Calculated properties

| Compound | Space group | Theory | Heat of formation [eV atom⁻¹] |
|---|---|---|---|
| CaGeP2S6 | P1 | DFT-r2SCAN | -0.7 |
| Rb4K2O | I4/mmm, No. 139 | DFT-r2SCAN | -0.4 |
| NaCu3O4 | Pm-3n | DFT-r2SCAN | -0.9 |
| Zr4Al2C5 | P-3m1 | DFT-r2SCAN | -0.7 |